First-principles data

1. short-circuited Ru(0001)/HfO2(111)/Ru(0001) capacitor with a polar Pca2_1 film, 6 cation planes thick, hcp Ru strained to fit the film, abrupt single-domain model, polarization counted from cubic fluorite, with 1 O removed for each outermost cation at its top interface, polarized away from the top interface, at the interface that the polarization points away from: r2SCAN+rVV10 (remark: not checked against measurements) number of contacts from film O to electrode Ru, normalized by interface area 2.2 per nm², minimum distance between O in the film and Ru in the electrode 2.25 Å, avg. contact length, film O to electrode Ru 2.25 Å, number of contacts from film Hf to electrode Ru, normalized by interface area 37.9 per nm², minimum distance between Hf in the film and Ru in the electrode 2.55 Å, avg. contact length, film Hf to electrode Ru 3.11 Å